First-principles data

1. beta-GaN: HSE06 hybrid DFT calculated smallest direct gap 3.052 eV [expt.: band gap = 3.3 eV (zincblende, 0 K, direct)]